Relaxed structures from a DFT study of Bi on Al's site in YAl3N4 (Cm)

They can include metastable forms and reference structures, such as a clean host or a free molecule. Learned potentials proposed many of the starting structures, and made any amorphous part.

A periodic cell (Al26BiN36Y9, charge +1, atomic moments summing to 0.7 μB), relaxed in r2SCAN with forces of up to 0.12 eV/Å left:
72
Lattice="0 -9.8123 0 9.1326 0 5.0285 -8.6343 -4.9061 5.0669" pbc="T T T"
N 0.065 -8.144 1.305
N 0.065 -1.678 1.305
N 0.171 -4.912 1.354
Al 1.745 -1.688 2.049
Al 1.743 -8.13 2.05
Al 1.862 -4.909 2.093
Al -1.321 -4.914 2.436
Al -1.353 -8.178 2.46
Al -1.352 -1.651 2.46
Bi 4.524 -0.007 2.5
N -1.204 -9.82 3.427
N -1.188 -6.542 3.429
N 4.748 -4.914 3.407
N -1.186 -3.286 3.43
N 4.796 -7.933 3.607
N 4.794 -1.896 3.61
N 1.283 -8.178 3.917
N 1.284 -1.637 3.916
N -4.607 -9.815 3.979
N -4.64 -6.524 3.961
N 1.317 -4.908 3.96
N -4.639 -3.292 3.962
Al 0.404 -9.814 4.443
Al -5.58 -4.909 4.38
Al 6.353 -4.909 4.445
Al -5.502 -11.452 4.467
Al -5.502 -8.178 4.466
Al 0.413 -6.535 4.461
Al 0.414 -3.282 4.462
Al 6.41 -8.125 4.56
Al 6.409 -1.694 4.56
Y -2.688 -6.562 4.992
Y 3.261 -4.91 5.023
Y -2.687 -3.265 4.993
Y -2.671 -9.82 5.051
Y 3.18 -8.159 5.074
Y -8.614 -4.911 5.069
Y 3.179 -1.666 5.076
N -6.148 -4.909 6.322
N -2.402 -4.913 6.323
N -2.555 -11.48 6.384
N 3.39 -9.817 6.379
N -2.555 -8.158 6.385
N 3.364 -6.529 6.396
N 3.368 -3.293 6.398
N -5.814 -11.465 6.522
N 0.121 -9.816 6.483
N -5.813 -8.167 6.521
N 6.036 -8.172 6.539
N 0.134 -6.563 6.494
N 6.038 -4.91 6.485
N 0.134 -3.256 6.495
N 6.037 -1.647 6.538
Al -0.841 -11.452 7.125
Al 5.08 -9.817 7.139
Al -0.841 -8.18 7.125
Al 5.069 -6.536 7.118
Al 5.072 -3.282 7.118
Al -0.741 -4.91 7.159
Al -4.035 -11.391 7.483
Al 1.895 -9.82 7.48
Al -4.035 -8.247 7.484
Al 1.871 -6.558 7.476
Al 1.872 -3.268 7.474
N 1.935 -4.913 8.414
N 2.036 -11.451 8.451
N 2.036 -8.188 8.451
N -1.371 -11.427 9.001
N -1.37 -8.203 9
N -1.454 -4.909 9.015
Y 0.546 -11.42 10.061
Y 0.546 -8.215 10.062

A periodic cell (Al26BiN36Y9, charge +2), relaxed in r2SCAN with forces of up to 0.40 eV/Å left:
72
Lattice="0 -9.8123 0 9.1326 0 5.0285 -8.6343 -4.9061 5.0669" pbc="T T T"
Y 0.007 -6.525 0.004
Y 0.068 -9.824 0.101
N 0.157 -8.151 1.367
N 0.157 -4.906 1.351
N 0.156 -1.667 1.37
Al 1.867 -8.158 2.084
Al 1.871 -4.907 2.07
Al 1.867 -1.654 2.084
Al -1.335 -4.907 2.444
Al -1.341 -8.178 2.454
Al -1.343 -1.635 2.453
N -1.221 -9.813 3.431
N 4.718 -8.185 3.435
N -1.231 -6.54 3.44
N 4.729 -4.906 3.418
N -1.231 -3.272 3.439
N 4.721 -1.628 3.435
N 1.292 -8.187 3.939
N -4.696 -6.536 3.939
N 1.273 -4.906 3.941
N -4.695 -3.276 3.942
N 1.294 -1.627 3.939
N -4.611 -9.81 3.985
N 7.16 -9.809 4.16
Al 0.398 -9.814 4.441
Al 0.415 -6.564 4.36
Al 0.415 -3.25 4.359
Al -5.522 -11.423 4.5
Al -5.525 -8.202 4.502
Al 6.275 -8.108 4.533
Al -5.549 -4.906 4.474
Al 6.321 -4.906 4.467
Al 6.279 -1.702 4.535
Y -2.772 -13.05 4.984
Y 3.203 -11.44 5.043
Y 3.202 -8.191 5.043
Y -2.773 -6.579 4.984
Y 3.211 -4.911 5.01
Y -2.688 -9.812 5.068
Y -8.626 -8.187 5.068
N -2.681 -4.909 6.349
N -2.55 -11.482 6.391
N 3.363 -9.816 6.393
N -2.55 -8.146 6.39
N 3.394 -6.54 6.352
N 3.393 -3.28 6.352
N 0.227 -12.924 6.461
N -5.799 -11.449 6.526
N 0.113 -9.815 6.508
N -5.799 -8.176 6.527
N 6.027 -8.169 6.517
N 0.229 -6.706 6.457
N -5.841 -4.905 6.497
N 6.043 -4.906 6.498
N 6.025 -1.645 6.518
Al 5.059 -9.813 7.143
Al 5.073 -6.53 7.106
Al 5.072 -3.282 7.108
Al -0.874 -11.373 7.152
Al -0.873 -8.255 7.15
Bi -0.755 -4.91 7.181
Al -4.035 -11.45 7.511
Al 1.891 -9.815 7.502
Al -4.035 -8.176 7.51
Al 2.016 -6.591 7.539
Al -4.126 -4.907 7.538
Al 2.014 -3.225 7.537
N 1.938 -4.908 8.443
N 2.013 -11.429 8.501
N 2.013 -8.2 8.498
N -1.426 -11.449 9.01
N -1.426 -8.174 9.008

A periodic cell (Al26BiN36Y9), relaxed in r2SCAN with forces of up to 0.11 eV/Å left:
72
Lattice="0 -9.8123 0 9.1326 0 5.0285 -8.6343 -4.9061 5.0669" pbc="T T T"
Y -0.015 -9.811 0.022
N 0.128 -8.165 1.332
N 0.158 -4.907 1.328
N 0.129 -1.649 1.33
Al 1.847 -8.18 2.045
Al 1.848 -1.632 2.044
Al 1.864 -4.906 2.065
Al -1.351 -8.176 2.45
Al -1.315 -4.91 2.446
Al -1.35 -1.643 2.448
Al 4.495 -0.005 2.476
N -1.23 -9.816 3.43
N -1.2 -6.539 3.431
N 4.721 -4.91 3.407
N -1.201 -3.279 3.43
N 4.676 -8.177 3.459
N 4.675 -1.646 3.458
N 1.292 -8.21 3.869
N 1.286 -4.903 3.928
N 1.292 -1.596 3.868
N -4.617 -9.812 3.99
N -4.687 -6.535 3.957
N -4.681 -3.276 3.958
Al 0.396 -9.81 4.42
N 7.021 -9.812 4.356
Al 0.432 -6.59 4.397
Al 6.321 -4.906 4.449
Al 0.433 -3.218 4.395
Al -5.52 -11.434 4.501
Al -5.521 -8.191 4.5
Al -5.55 -4.905 4.479
Al 6.242 -8.139 4.581
Al 6.243 -1.673 4.579
Y 3.154 -11.45 5.048
Y 3.154 -8.179 5.048
Y -2.747 -6.568 4.992
Y 3.217 -4.907 5.013
Y -2.745 -3.25 4.995
Y -2.693 -9.815 5.07
N -2.768 -4.909 6.323
N 0.319 -12.78 6.356
N -2.555 -11.478 6.401
N 3.36 -9.815 6.395
N -2.555 -8.152 6.399
N 0.317 -6.844 6.356
N 3.402 -6.53 6.36
N 3.405 -3.286 6.362
N -5.809 -11.451 6.517
N 0.11 -9.812 6.5
N -5.809 -8.174 6.516
N -5.86 -4.906 6.493
N 6.049 -4.908 6.504
N 5.998 -8.138 6.585
N 6 -1.674 6.582
Al -0.834 -11.398 7.107
Al 5.06 -9.813 7.149
Al -0.834 -8.225 7.106
Al 5.065 -6.523 7.134
Al 5.068 -3.291 7.134
Bi -0.759 -4.906 7.214
Al -4.041 -11.465 7.516
Al 1.876 -9.817 7.497
Al -4.041 -8.168 7.514
Al 1.955 -6.602 7.483
Al 1.955 -3.219 7.482
N 1.963 -4.911 8.428
N 2.021 -11.433 8.499
N 2.02 -8.202 8.498
N -1.443 -11.463 9
N -1.443 -8.16 9
Y 0.495 -11.446 10.074
Y 0.494 -8.181 10.073

A periodic cell (Al26BiN36Y9, charge -2), relaxed in r2SCAN with forces of up to 0.34 eV/Å left:
72
Lattice="0 -9.8123 0 9.1326 0 5.0285 -8.6343 -4.9061 5.0669" pbc="T T T"
N 0.051 -8.178 1.262
N 0.175 -4.904 1.32
N 0.051 -1.634 1.264
N 2.517 -9.812 1.558
Al 1.735 -8.189 2.046
Al 1.735 -1.624 2.045
Al 1.87 -4.906 2.067
Al -1.378 -8.178 2.422
Al -1.31 -4.905 2.43
Al -1.38 -1.632 2.422
Al 4.286 -9.811 2.478
N -1.259 -9.812 3.44
N -1.191 -6.532 3.394
N 4.711 -4.907 3.405
N -1.191 -3.275 3.392
N 4.622 -8.173 3.478
N 4.627 -1.638 3.473
N -4.542 -12.975 3.949
N 1.24 -8.206 3.862
N -4.545 -6.652 3.948
N 1.306 -4.906 3.933
N 1.243 -1.608 3.866
N -4.614 -9.812 3.99
N 6.954 -9.809 4.294
Al 0.372 -9.813 4.405
Al 0.423 -6.583 4.395
Al 6.323 -4.907 4.444
Al 0.423 -3.232 4.396
Al -5.468 -11.442 4.5
Al -5.471 -8.184 4.501
Al 6.218 -8.168 4.559
Al 6.222 -1.642 4.556
Al -5.244 -4.909 4.726
Y 3.237 -4.91 5.036
Y 3.096 -11.463 5.068
Y -2.715 -9.82 5.088
Y 3.09 -8.163 5.07
Y -2.632 -6.504 5.099
Y -2.628 -3.317 5.098
N -3.684 -4.909 5.914
N 0.421 -12.73 6.341
N 0.43 -6.912 6.334
N -2.541 -11.476 6.44
N 3.36 -9.815 6.386
N -2.538 -8.161 6.437
N 3.458 -6.532 6.362
N 3.46 -3.284 6.362
N -5.83 -11.46 6.525
N 0.13 -9.817 6.519
N -5.828 -8.166 6.525
N 6.072 -4.906 6.49
N 6 -8.158 6.558
N 6.002 -1.653 6.554
Al -0.804 -11.405 7.117
Al 5.064 -9.812 7.139
Al -0.8 -8.228 7.114
Bi -0.578 -4.917 7.122
Al 5.114 -6.551 7.161
Al 5.116 -3.261 7.163
Al -4.062 -11.482 7.518
Al 1.907 -9.816 7.522
Al -4.058 -8.146 7.517
Al 2.061 -6.548 7.555
Al 2.065 -3.268 7.558
N 2.056 -11.435 8.516
N 2.055 -8.195 8.514
N 2.281 -4.905 8.562
N -1.441 -11.463 9.005
N -1.443 -8.161 9.003
Y 0.515 -4.908 9.956
Y 0.497 -11.434 10.062
Y 0.496 -8.184 10.059

A periodic cell (Al26BiN36Y9, charge -4), relaxed in r2SCAN with forces of up to 0.34 eV/Å left:
72
Lattice="0 -9.8123 0 9.1326 0 5.0285 -8.6343 -4.9061 5.0669" pbc="T T T"
N 0.071 -8.165 1.19
N 0.137 -4.774 1.187
N 0.023 -1.583 1.191
N 2.571 -9.785 1.526
Al 1.744 -8.175 1.99
Al 1.824 -4.814 1.969
Al 1.712 -1.575 1.988
Al -1.303 -8.164 2.41
Al -1.243 -4.8 2.436
Al -1.386 -1.586 2.391
Al 4.291 -9.876 2.522
Al 4.532 -6.613 2.506
Al 4.417 -3.344 2.51
N -1.26 -9.77 3.433
N -1.185 -6.474 3.366
N -1.21 -3.17 3.429
N 4.555 -8.234 3.496
N 4.551 -4.997 3.513
N 4.527 -1.718 3.516
N 1.242 -4.724 3.735
N 1.232 -11.319 3.809
N 1.178 -8.159 3.773
N -4.61 -6.623 3.919
N -4.642 -9.809 3.977
N 7.125 -6.588 4.002
N -4.404 -12.957 4.089
N 6.939 -3.376 4.065
N 6.893 -9.873 4.283
Al 0.36 -9.737 4.339
Al 0.51 -6.433 4.297
Al 0.431 -3.123 4.377
Al -5.473 -11.459 4.511
Al -5.478 -8.185 4.521
Al 6.181 -8.231 4.566
Al 6.161 -4.994 4.598
Al 6.12 -1.672 4.601
Al -5.186 -4.876 4.764
Y -2.75 -10.078 5.023
Y 3.019 -11.45 5.129
Y 2.99 -8.04 5.115
Y -2.676 -6.747 5.069
Y 3.011 -4.909 5.151
Y -2.42 -3.524 5.29
N 1.383 -6.435 5.956
N -3.582 -5.11 5.987
N 0.492 -12.645 6.312
N 3.836 -6.496 6.304
N 3.333 -9.752 6.371
N -2.832 -8.456 6.392
N 3.501 -3.254 6.432
N -2.542 -11.603 6.522
N -5.857 -11.423 6.498
N -5.877 -8.117 6.488
N 5.971 -11.44 6.608
N 0.039 -9.734 6.643
N 6.099 -8.196 6.602
N 6.159 -4.857 6.602
Bi -0.483 -5.732 7.042
Al 5.048 -9.774 7.133
Al -0.785 -11.455 7.154
Al 5.341 -6.53 7.197
Al -1.225 -8.395 7.288
Al 5.147 -3.26 7.253
Al 1.893 -9.745 7.539
Al 2.01 -3.216 7.521
Al 2.47 -6.446 7.576
N 2.058 -11.396 8.52
N 2.109 -8.124 8.488
N 2.32 -4.809 8.575
Y 0.444 -4.87 9.829
Y 0.396 -8.076 9.875
Y 0.463 -11.384 10.04

A periodic cell (Al26BiN36Y9, charge -3, atomic moments summing to 0.7 μB), relaxed in r2SCAN with forces of up to 0.27 eV/Å left:
72
Lattice="0 -9.8123 0 9.1326 0 5.0285 -8.6343 -4.9061 5.0669" pbc="T T T"
N 0.075 -8.161 1.207
N 0.148 -4.795 1.202
N 0.032 -1.598 1.239
N 2.553 -9.795 1.525
Al 1.748 -8.173 2.003
Al 1.839 -4.821 1.977
Al 1.719 -1.592 2.028
Al -1.305 -8.172 2.417
Al -1.245 -4.809 2.436
Al -1.393 -1.593 2.413
Al 4.287 -9.854 2.504
Al 4.526 -6.599 2.504
Al 4.454 -3.314 2.505
N -1.258 -9.779 3.444
N -1.188 -6.482 3.366
N -1.213 -3.184 3.431
N 4.565 -8.228 3.498
N 4.568 -4.969 3.504
N 4.579 -1.68 3.496
N 1.241 -4.737 3.743
N 1.179 -8.173 3.784
N 1.245 -11.344 3.866
N -4.617 -6.622 3.909
N -4.637 -9.804 3.981
N 7.125 -6.573 3.993
N -4.444 -12.967 4.052
N 6.981 -3.36 4.069
N 6.976 -9.844 4.224
Al 0.51 -6.444 4.267
Al 0.361 -9.752 4.375
Al 0.421 -3.151 4.394
Al -5.475 -11.454 4.508
Al -5.485 -8.186 4.52
Al 6.198 -8.214 4.55
Al 6.174 -4.98 4.59
Al 6.163 -1.65 4.581
Al -5.208 -4.879 4.752
Y -2.747 -10.018 5.044
Y -2.701 -6.704 5.044
Y 3.084 -11.446 5.11
Y 2.991 -8.045 5.113
Y 3.011 -4.922 5.138
Y -2.488 -3.478 5.247
N 1.313 -6.45 5.968
N -3.596 -5.084 5.969
N 3.805 -6.502 6.309
N 0.399 -12.754 6.376
N 3.333 -9.752 6.373
N -2.755 -8.378 6.412
N 3.475 -3.261 6.413
N -2.566 -11.571 6.507
N -5.855 -11.428 6.504
N -5.856 -8.119 6.497
N 5.976 -11.429 6.577
N 0.045 -9.755 6.614
N 6.1 -8.204 6.581
N 6.152 -4.857 6.588
Bi -0.535 -5.707 6.998
Al 5.045 -9.77 7.134
Al -0.825 -11.468 7.17
Al 5.329 -6.534 7.174
Al 5.133 -3.259 7.222
Al -1.167 -8.412 7.318
Al 1.897 -9.757 7.537
Al 2.003 -3.226 7.527
Al 2.446 -6.472 7.575
N 2.05 -11.404 8.514
N 2.094 -8.136 8.494
N 2.284 -4.833 8.554
Y 0.42 -8.088 9.92
Y 0.496 -4.882 9.896
Y 0.459 -11.395 10.042

A periodic cell (Al26BiN36Y9, charge -1, atomic moments summing to 0.7 μB), relaxed in r2SCAN with forces of up to 0.21 eV/Å left:
72
Lattice="0 -9.8123 0 9.1326 0 5.0285 -8.6343 -4.9061 5.0669" pbc="T T T"
N 0.103 -8.211 1.265
N 0.175 -4.907 1.327
N 0.105 -1.606 1.266
Al 1.807 -8.205 2.022
Al 1.809 -1.61 2.023
Al 1.877 -4.908 2.066
Al -1.348 -8.185 2.424
Al -1.304 -4.907 2.439
Al -1.349 -1.629 2.421
Al 4.42 -9.813 2.542
N -1.251 -9.814 3.429
N -1.193 -6.549 3.395
N 4.725 -4.91 3.393
N -1.192 -3.263 3.391
N 4.603 -8.142 3.508
N 4.606 -1.675 3.505
N 1.256 -8.213 3.837
N 1.259 -1.599 3.84
N 1.318 -4.906 3.928
N -4.603 -9.814 4.002
N -4.645 -6.545 3.98
N -4.645 -3.273 3.979
N 6.912 -9.813 4.316
Al 0.379 -9.813 4.392
Al 0.421 -6.579 4.398
Al 6.327 -4.908 4.439
Al 0.422 -3.235 4.397
Al -5.498 -11.44 4.513
Al -5.499 -8.189 4.514
Al -5.518 -4.909 4.526
Al 6.205 -8.151 4.572
Al 6.207 -1.665 4.569
Y -2.705 -6.524 5.02
Y 3.247 -4.909 5.027
Y -2.704 -3.291 5.017
Y 3.079 -11.467 5.086
Y -2.688 -9.817 5.093
Y 3.073 -8.162 5.085
N 0.415 -12.706 6.357
N -2.545 -11.498 6.41
N 3.36 -9.813 6.399
N -2.541 -8.134 6.41
N 0.426 -6.93 6.357
N 3.441 -6.524 6.375
N -2.949 -4.908 6.359
N 3.44 -3.294 6.377
N -5.816 -11.461 6.511
N 0.114 -9.815 6.508
N -5.814 -8.169 6.512
N -5.897 -4.907 6.516
N 6.065 -4.908 6.499
N 6.002 -8.146 6.59
N 6.001 -1.671 6.586
Bi -0.713 -4.915 6.934
Al -0.816 -11.402 7.113
Al 5.065 -9.814 7.146
Al -0.812 -8.227 7.113
Al 5.096 -6.531 7.15
Al 5.096 -3.286 7.15
Al -4.053 -11.476 7.517
Al 1.89 -9.815 7.518
Al -4.05 -8.155 7.518
Al 2 -6.595 7.506
Al 1.998 -3.224 7.504
N 2.03 -4.908 8.447
N 2.043 -11.431 8.518
N 2.044 -8.201 8.518
N -1.442 -11.467 9.004
N -1.441 -8.162 9.004
Y 0.382 -4.911 9.969
Y 0.495 -11.446 10.076
Y 0.495 -8.18 10.076

A periodic cell (Al26BiN36Y9, charge +1, atomic moments summing to 0.7 μB), relaxed in r2SCAN with forces of up to 0.11 eV/Å left:
72
Lattice="0 -9.8123 0 9.1326 0 5.0285 -8.6343 -4.9061 5.0669" pbc="T T T"
Y 0.037 -9.813 0.058
N 0.16 -4.907 1.34
N 0.144 -8.158 1.355
N 0.146 -1.656 1.354
Al 1.86 -8.167 2.066
Al 1.867 -4.906 2.07
Al 1.86 -1.644 2.067
Al -1.322 -4.91 2.446
Al -1.345 -8.179 2.455
Al -1.344 -1.641 2.454
N -1.22 -9.817 3.432
N 4.702 -8.183 3.445
N -1.212 -6.541 3.435
N 4.725 -4.909 3.415
N -1.213 -3.278 3.435
N 4.703 -1.636 3.445
N 1.297 -8.199 3.905
N -4.686 -6.537 3.948
N 1.279 -4.904 3.938
N -4.683 -3.273 3.949
N 1.298 -1.61 3.906
N -4.611 -9.811 3.989
N 7.092 -9.809 4.275
Al 0.402 -9.811 4.434
Al 0.425 -6.578 4.383
Al 0.426 -3.232 4.383
Al -5.516 -11.428 4.506
Al -5.516 -8.195 4.505
Al -5.539 -4.905 4.481
Al 6.322 -4.904 4.459
Al 6.262 -8.121 4.557
Al 6.263 -1.687 4.557
Y -2.753 -13.058 4.993
Y 3.188 -11.445 5.044
Y 3.187 -8.185 5.044
Y -2.754 -6.57 4.992
Y 3.216 -4.908 5.015
Y -2.687 -9.814 5.069
N -2.719 -4.908 6.337
N 0.276 -12.84 6.402
N -2.552 -11.476 6.399
N 3.365 -9.815 6.397
N -2.551 -8.151 6.398
N 0.278 -6.787 6.4
N 3.401 -6.536 6.359
N 3.403 -3.281 6.36
N -5.802 -11.448 6.525
N 0.117 -9.813 6.504
N -5.801 -8.176 6.525
N -5.851 -4.905 6.497
N 6.049 -4.907 6.5
N 6.014 -8.155 6.552
N 6.016 -1.657 6.551
Al -0.852 -11.384 7.131
Al 5.062 -9.813 7.149
Al -0.851 -8.24 7.13
Al 5.074 -6.527 7.122
Al 5.076 -3.286 7.122
Bi -0.751 -4.907 7.208
Al -4.037 -11.458 7.514
Al 1.886 -9.817 7.503
Al -4.036 -8.173 7.514
Al 1.988 -6.598 7.515
Al -4.13 -4.909 7.534
Al 1.988 -3.224 7.514
N 1.961 -4.911 8.44
N 2.022 -11.432 8.503
N 2.022 -8.202 8.503
N -1.433 -11.455 9.005
N -1.433 -8.166 9.004
Y 0.503 -11.445 10.086
Y 0.503 -8.182 10.086

A periodic cell (Al26BiN36Y9, charge -4), relaxed in r2SCAN with forces of up to 0.28 eV/Å left:
72
Lattice="0 -9.8123 0 9.1326 0 5.0285 -8.6343 -4.9061 5.0669" pbc="T T T"
N 0.167 -4.869 1.15
N 0.186 -8.123 1.197
N 0.185 -1.695 1.272
Al 2.004 -8.184 1.816
Al 1.987 -4.939 1.778
Al 1.989 -1.67 1.928
Al -1.494 -8.151 2.113
Al -1.46 -4.908 2.168
Al -1.487 -1.639 2.175
N -1.857 -9.787 2.813
N -1.291 -6.533 3.102
N -1.312 -3.288 3.171
N 4.689 -8.177 3.376
Al 0.47 -3.343 3.407
N 4.552 -4.916 3.475
N 4.623 -1.608 3.454
N 1.708 -7.883 3.555
Al 0.47 -6.627 3.564
N 1.226 -4.984 3.57
N 1.638 -2.093 3.659
N -4.362 -6.517 4.03
N -4.399 -3.275 4.022
N -4.421 -9.796 4.084
N 6.989 -9.788 4.23
N 6.977 -6.503 4.153
N 6.946 -3.271 4.173
Al -5.279 -11.421 4.499
Al -5.269 -8.169 4.534
Al 6.178 -8.133 4.537
Al -5.293 -4.912 4.546
Al 6.123 -4.893 4.573
Al 6.147 -1.638 4.575
Y -2.4 -9.793 4.995
Y 2.923 -4.84 4.979
Y 3.102 -11.36 5.13
Y -2.37 -6.596 5.074
Y -2.449 -3.27 5.079
Bi 0.513 -9.231 5.166
Y 3.281 -8.141 5.164
N -5.671 -11.445 6.378
N -2.498 -11.412 6.426
N -5.688 -8.205 6.411
N 5.839 -8.01 6.402
N 3.272 -6.401 6.418
N -5.688 -4.934 6.449
N -2.458 -4.934 6.436
N 3.271 -3.28 6.407
N 5.873 -1.762 6.444
N 3.575 -9.78 6.542
N -2.576 -8.195 6.487
N 5.896 -4.884 6.505
Al 5.001 -6.469 7.142
Al 4.991 -3.286 7.127
Al 5.326 -9.797 7.235
N 0.066 -13.055 7.391
Al -4.039 -11.439 7.509
Al -0.953 -11.411 7.462
Al -0.99 -8.139 7.48
Al -4.012 -4.912 7.525
Al -0.939 -4.881 7.53
Al -4.086 -8.168 7.554
N 0.059 -6.494 7.585
Al 1.956 -13.075 7.702
N 0.097 -9.795 7.656
Al 2.11 -9.75 7.691
Al 1.949 -6.496 7.702
N 2.287 -11.435 8.58
N 2.303 -8.11 8.611
N 2.25 -4.872 8.662
Y 0.501 -11.411 9.836
Y 0.485 -8.151 9.824
Y 0.498 -4.932 9.995

A periodic cell (Al53BiN72Y18, charge +2), relaxed in r2SCAN with forces of up to 0.14 eV/Å left:
144
Lattice="-6.4205 -3.2708 -10.0826 -5.9223 -11.4476 0.0128 -11.8446 6.5415 0.0256" pbc="T T T"
Y -12.325 -11.457 -10.068
Y -12.341 -8.186 -10.055
Y -12.348 -4.908 -10.063
Y -18.244 -3.264 -10.055
Y -18.244 3.275 -10.032
N -12.181 -13.084 -8.674
N -12.188 -9.827 -8.717
N -18.105 -8.18 -8.737
N -12.202 -6.545 -8.726
N -18.106 -4.902 -8.723
N -12.209 -3.265 -8.735
N -18.126 -1.616 -8.712
N -12.199 -0.004 -8.746
N -18.115 1.636 -8.668
N -15.444 -9.822 -8.601
N -21.37 -8.178 -8.598
N -9.522 -8.173 -8.603
N -15.449 -6.544 -8.616
N -21.351 -4.894 -8.607
N -9.539 -4.91 -8.613
N -15.459 -3.263 -8.615
N -9.535 -1.628 -8.622
N -15.443 -0.009 -8.632
Al -10.482 -9.805 -7.985
Al -16.406 -8.179 -7.992
Al -10.51 -6.552 -7.982
Al -22.271 -6.507 -8.03
Al -16.405 -4.908 -7.983
Al -10.518 -3.262 -7.995
Al -16.415 -1.642 -7.982
Al -10.51 0.01 -7.997
Al -16.359 1.601 -8.049
Al -7.814 -4.979 -7.683
Al -7.812 -1.562 -7.689
Al -13.682 -9.803 -7.623
Al -19.577 -8.177 -7.624
Al -13.694 -6.541 -7.627
Al -19.58 -4.901 -7.617
Al -13.693 -3.265 -7.626
Al -19.603 -1.648 -7.602
Al -13.675 -0.005 -7.639
N -19.453 -6.545 -6.651
N -7.793 -3.27 -6.722
N -13.535 1.636 -6.667
N -13.55 -11.443 -6.619
N -13.557 -8.174 -6.641
N -7.636 -6.546 -6.624
N -13.58 -4.906 -6.65
N -19.48 -3.28 -6.616
N -13.583 -1.625 -6.642
N -4.998 -1.458 -6.154
N -11.046 -9.776 -6.114
N -16.965 -8.182 -6.125
N -11.066 -6.527 -6.123
N -16.973 -4.912 -6.116
N -11.11 -3.266 -6.14
N -16.981 -1.667 -6.11
N -11.062 -0.007 -6.134
N -16.852 1.46 -6.134
Al -11.958 -11.342 -5.578
Al -11.952 -8.153 -5.607
Al -17.837 -6.548 -5.624
Al -11.978 -4.91 -5.622
Al -17.865 -3.297 -5.593
Al -11.975 -1.623 -5.62
Al -17.886 -0.102 -5.561
Al -11.922 1.637 -5.638
Bi -5.995 -3.267 -5.544
Y -9.119 -9.803 -5.019
Y -15.047 -8.171 -5.027
Y -20.835 -6.505 -4.965
Y -9.154 -6.541 -5.026
Y -15.056 -4.907 -5.022
Y -9.251 -3.272 -5.012
Y -15.058 -1.648 -5.012
Y -9.148 0.001 -5.038
Y -14.921 1.6 -4.984
N -8.967 -11.423 -3.651
N -8.975 -8.166 -3.676
N -14.916 -6.541 -3.675
N -8.978 -4.899 -3.684
N -14.902 -3.277 -3.667
N -8.978 -1.641 -3.691
N -8.991 1.633 -3.696
N -14.925 3.269 -3.671
N -12.24 -8.173 -3.57
N -18.187 -6.541 -3.571
N -6.309 -6.539 -3.568
N -12.233 -4.908 -3.575
N -12.226 -1.642 -3.574
N -14.892 -0.024 -3.647
N -6.315 0.003 -3.575
N -12.262 1.634 -3.589
N -18.152 -3.267 -3.549
N -6.313 -3.271 -3.345
Al -7.292 1.655 -2.951
Al -7.276 -8.189 -2.933
Al -13.207 -6.54 -2.945
Al -7.325 -4.978 -2.879
Al -19.101 -4.886 -2.896
Al -13.194 -3.276 -2.94
Al -7.327 -1.562 -2.885
Al -13.181 -0.021 -2.92
Al -13.188 3.269 -2.926
Al -10.471 -8.174 -2.578
Al -16.401 -6.541 -2.576
Al -10.476 -4.914 -2.568
Al -16.386 -3.271 -2.564
Al -10.472 -1.631 -2.572
Al -4.537 0.01 -2.576
Al -10.478 1.638 -2.593
Al -4.44 -3.272 -2.47
Al -16.373 -0.006 -2.545
N -10.343 -9.806 -1.591
N -10.341 -6.545 -1.592
N -16.285 -4.91 -1.58
N -4.401 -4.925 -1.568
N -10.339 -3.271 -1.603
N -16.263 -1.639 -1.572
N -4.406 -1.614 -1.574
N -10.35 0.006 -1.608
N -10.367 3.269 -1.605
N -7.834 -8.179 -1.067
N -13.779 -6.543 -1.081
N -7.856 -4.92 -1.05
N -13.766 -3.274 -1.072
N -7.862 -1.621 -1.058
N -13.748 -0.002 -1.057
N -1.901 0.008 -1.065
N -7.857 1.638 -1.093
N -13.786 3.275 -1.067
Al -8.732 -9.807 -0.573
Al -14.652 -4.907 -0.586
Al -8.742 -3.272 -0.552
Al -14.639 -1.634 -0.565
Al -2.8 -1.613 -0.559
Al -8.747 0.016 -0.556
Al -8.739 3.269 -0.594
Al -8.741 -6.558 -0.542
Al -14.638 1.618 -0.517
Y -11.852 -6.543 0.005
Y -11.836 -3.266 0.012
Y -5.931 1.635 -0.007
Y -11.845 3.282 0.017
